Computed values

boundary diffusion of Te in fcc Rh along the Σ11 (113)[1-10] symmetric tilt boundary was studied in r2SCAN (remark: this method missed its lab check), where its segregation energy relative to the most stable site in bulk Rh (negative = favourable) equals -0.47 eV.

Within RPBE on r2SCAN geometries, In in solid solution in molybdenum mononitride in Pnma, No. 62 (Δμ_i ≤ 0 and vacancy E_f ≥ 0 as the only bounds on the rich limits, no limits from other compounds) (remark: not checked against measurements; the perfect host can distort, which makes this less sure; this route is in doubt) is found to have an equilibrium interstitial diffusion activation energy Q in the Mo-rich limit, measured from its lowest-energy site of 10.12 eV and an equilibrium interstitial diffusion activation energy Q in the N-rich limit, measured from its lowest-energy site of 10.56 eV.

Within RPBE on r2SCAN+rVV10 geometries, a short-circuited Mo(110)/wurtzite Al0.67Sc0.33N(0001)/Mo(110) capacitor (8 cation planes thick, ordered alloy with zigzag chains of the rarer cation, bcc Mo strained to fit the film, abrupt single-domain model, with W in place of the metal of the electrode's first plane at its top interface, polarized toward the top interface) (remark: the same calculation in HSE06 missed its lab check) is found to have a conduction-band offset from the electrode Fermi level (P away from the interface) of 0.95 eV, a Schottky barrier for electrons Φ_Bn (P toward the contact) of 1.34 eV, a depth of the valence-band maximum below the electrode Fermi level (P away from the interface) of 2.06 eV and a hole injection barrier at the electrode to which the polarization points of 1.67 eV.

As at the N position (AsN) in Al7BN8 in Cm, No. 8 (chemically ordered alloy, host site 2a with 1 B/3 Al coordination, d_avg = 1.83 Å) was studied in r2SCAN with HSE06 band edges (remark: a charge may not be stable; the host's gap may be too narrow), where its (2+/+) charge transition level above the VBM equals 1.42 eV, its (2+/+) charge transition level below the CBM equals 3.66 eV, its (+/0) charge transition level above the VBM equals 1.44 eV and its (+/0) charge transition level below the CBM equals 3.65 eV.